palladium tin telluride (PdSnTe₂) (No. 166) by r2SCAN meta-GGA -> formation enthalpy -0.25 eV/atom
cesium strontium magnesium bromide (Cs₂SrMgBr₆) (No. 225) by evGW0@r²SCAN -> theoretical minimum direct band gap 6.892 eV
La₂AsSe (No. 123) by PET-OMat-S (machine-learned potential) -> lowest zone-center optical phonon frequency (negative if imaginary) 73.59 cm-1
cesium silver bromide (CsAgBr₂) (No. 129) by HSE06 hybrid DFT -> theoretical VBM–CBM gap 3.06 eV
Cd2Hg2ZnS5 (R3m) by r2SCAN meta-GGA -> formation enthalpy -0.60 eV/atom
TiHf₂Se₃Te₃ (No. 156) by r²SCAN+D3(BJ) -> lowest zone-center optical phonon frequency (negative if imaginary) 17.71 cm-1
Ti₅WC₄Si₂ (No. 156) by DFT (PBEsol) -> formation enthalpy -0.81 eV/atom
Ag-Cu-In compound Ag₃CuIn₂ (No. 6) by r2SCAN meta-GGA -> near-Fermi-level density of states (DOS, window half-width ≈ 0.2 eV) 0.256 states/eV per atom
BiSbS2Te (P2/m) by HSE06+D3(BJ) -> bulk modulus B0 42 GPa
barium gold phosphide (Ba₂AuP) (No. 160) by r2SCAN meta-GGA -> theoretical minimum direct band gap 1.037 eV
cesium sodium rhodium fluoride (Cs₂NaRhF₆) (No. 225), biaxially strained by +4.5% in the (001) plane, cell otherwise fixed by HSE06 hybrid DFT -> theoretical VBM–CBM gap 4.32 eV
Mg₄SSeTe₂ (No. 38) by HSE06 hybrid DFT -> theoretical VBM–CBM gap 2.67 eV
indium gallium phosphide (In₃GaP₄) (No. 156) by MACE-MPA-0 (machine-learned potential) -> formation enthalpy -0.25 eV/atom
Mg2SSe (R-3m) by r2SCAN meta-GGA -> lowest zone-center optical phonon frequency (negative if imaginary) 137.8 cm-1, lattice thermal conductivity at 300 K, averaged over x, y and z 5.703 W m⁻¹ K⁻¹, basal-plane (⊥ c) lattice thermal conductivity at T = 300 K 5.735 W m⁻¹ K⁻¹, κL,c(300 K) 5.637 W m⁻¹ K⁻¹, directionally averaged lattice thermal conductivity at 300 K without isotope scattering 5.867 W m⁻¹ K⁻¹
Sc₂GeSe (No. 166), [0001], [11̄00] shear strain component = +3.38% by HSE06 hybrid DFT (remark: without LO-TO splitting) -> ω_max(Γ) 268 cm-1
ZrGeSiN₄ (No. 74) by DFT (PBEsol) -> arithmetic mean of the Voigt and Reuss shear moduli 127.7 GPa, Hill Young's modulus EH 321.9 GPa, VRH Poisson's ratio 0.260, polycrystalline P-wave velocity 8.459 km/s, vt (polycrystal) 4.816 km/s
argutite (GeO₂) by MACE-MPA-0 (machine-learned potential) -> structural energy difference relative to the Pa3̄ form -220.5 meV/atom
GeSe₂O₆ (No. 14) by r2SCAN meta-GGA -> V/N 14.2 Å³ per atom
Mg-Ta-Pt compound MgTaPt₆ (No. 65) by HSE06 hybrid DFT -> polycrystalline P-wave velocity 4.453 km/s, vt (polycrystal) 2.267 km/s, Debye temperature from elastic wave velocities 303.9 K
Mg-Sc-In compound MgSc₂In (No. 123) by r2SCAN meta-GGA -> lowest zone-center optical phonon frequency (negative if imaginary) 135.5 cm-1
gold gallium telluride (AuGaTe₂) (No. 1) by rVV10 -> lowest zone-center optical phonon frequency (negative if imaginary) 24.48 cm-1
VSe (P63/mmc), -1% uniaxial strain along [0001] by HSE06 hybrid DFT (remark: not the ground state) -> lowest zone-center optical phonon frequency (negative if imaginary) 159.1 cm-1
potassium barium bismuth oxide (KBa₂BiO₅) (No. 71), biaxially strained by -3% in the (010) plane, cell otherwise fixed by WC -> theoretical minimum direct band gap 1.931 eV
CuHg2GaSe4 (I-4) by SevenNet-0 (machine-learned potential) -> V/N 26.4 Å³ per atom